Simulation summary

r2SCAN meta-GGA predicts that Nb2Co6B (space group Fm-3m) (remark: metallic, and in good metals electrons carry most of the heat) has a bulk over shear modulus of 2.09, a longitudinal sound speed of 6.33 km/s, a transverse sound speed of 3.42 km/s, a mean sound speed of 3.82 km/s, a Debye temperature of 509 K and a minimum lattice thermal conductivity of 1.5 W/(m K).